O-vacancy defect near the interface of an amorphous SiO₂ film on amorphous InGaZnO₄ (model #2), interface 1, depth 4.2 Å into a-InGaZnO₄, 3 gallium neighbors
functional: HSE06
remark: one site in one model; a metastable level; the glass itself may hold the carrier; this method missed its lab check; includes rebonding
optical (vertical) transition level ε_opt(+1→0) with respect to the valence band maximum of amorphous InGaZnO₄: 3.15 eV
reorganization energy in the final charge state, q = +1 → 0: 0.97 eV
optical (vertical) transition level ε_opt(0→+1) with respect to the valence band maximum of amorphous InGaZnO₄: 0.78 eV
reorganization energy in the final charge state, q = 0 → +1: 1.39 eV
ΔQ (+1/0): 6.2 amu^½ Å